{"compound": "bilayer of GaSe-type Ga2SeTe (Se-Ga-Ga-Te from the bottom) on ZrSe2 sliding from AbC AbbA to AbC BccB stacking", "system": "sites lettered from the bottom, anions in capitals, strained to a common lattice", "method": "r²SCAN+rVV10", "remark": "not checked against measurements; the shear stress is rough", "peak interlayer shear stress (out of AbC AbbA stacking) [MPa]": 397}
{"compound": "bilayer of GaSe-type Ga2SeTe (Se-Ga-Ga-Te from the bottom) on GaSe-type Ga2SeTe (Te-Ga-Ga-Se from the bottom) sliding from AbbA BaaB to AbbA CbbC stacking", "system": "sites lettered from the bottom, anions in capitals", "method": "r²SCAN+rVV10", "remark": "not checked against measurements; the shear stress is rough", "peak interlayer shear stress (out of AbbA CbbC stacking) [MPa]": 351}
{"compound": "a bilayer of GaSe-type Ga2SSe (S-Ga-Ga-Se from the bottom) on GaSe-type Ga2SSe (Se-Ga-Ga-S from the bottom) sliding from AbbA BaaB to AbbA CbbC stacking", "system": "sites lettered from the bottom, anions in capitals", "method": "r²SCAN+rVV10", "remark": "not checked against measurements; rough, as the fitted sliding curve is poor; the shear stress is rough", "peak interlayer shear stress (out of AbbA BaaB stacking) [MPa]": 312}